First-principles data

Crystal; System; Theory; Mn 3d contribution to the orbital from which the electron is removed in vertical ionisation [%]; C 2p contribution to the orbital from which the electron is removed in vertical ionisation [%]; O 2p contribution to the orbital from which the electron is removed in vertical ionisation [%]; r_rms (ionized orbital, vertical ionization) [Å]
gaseous Mn(CO)2; name: dicarbonylmanganese; ωB97M-V//ωB97X-D3(BJ); 65; 19; 15; 1.6